We ran HISS on Ge incorporated on the Hf sublattice (Ge_Hf) in zircon-type HfSiO4 (N↑ − N↓ equivalent to 0 μB at q = 0 and 1 μB at q = -1) (remark: one charge is never the lowest (negative U); such barriers missed their lab check, and real ones can be far lower) and found that its Marcus barrier height for electron trapping at the defect with charge 0 is 0.35 eV, its Eb,p (classical, CC diagram, q = -1 before capture) is 2.37 eV and its activation barrier for capture of a hole at charge -1, Marcus model is 1.13 eV. When the reaction Sc* + 3 F* + 2 SiBr4(g) → Sc vacancy + ScFBr2(g) + 2 SiFBr3(g) at a top Sc atom (originally bonded to 6 F) on ScF3 (100) facet at its site of sixfold coordination (A = 1.62 nm² per surface cell) is calculated with r2SCAN+rVV10 (remark: this method missed its lab check on which materials etch; includes a rearrangement of the surface; the vacancy's form may be peculiar to r2SCAN+rVV10), the overall reaction energy per atom removed is 3.64 eV. When the second transition state in the aqueous cleavage of the Si-O bond of Si(CH3)(OH)2-OSi(OH)3 (a cluster model of a low-k organosilicate) by water (helped by NH3) (3 further explicit waters, etchant at 1 mol/L, associative path; at this point: Si-O breaks) is calculated with ωB97M-V/SMD//B3LYP-D4, the WBI(Si–O_leaving) is 0.21, the intrinsic atomic orbital (IAO) charge on the Si center is 1.80 e and the IAO-derived partial atomic charge on the O being displaced is -1.05 e. When a C atom (bonded to H and 2 C; one of 4 alike) of intact adsorbed benzotriazole on structurally distorted (100)-oriented cubic TaN with a bare surface (adsorption density 0.65 nm⁻²) is calculated with r2SCAN+rVV10 (remark: the thin slab distorts; the surface is metastable, as it has a lower form), the bonded C–H distance is 1.08 angstrom, the C–C bond length is 1.39 angstrom and the z coordinate relative to the highest non-hydrogen atom of the slab without adsorbate is 3.2 angstrom.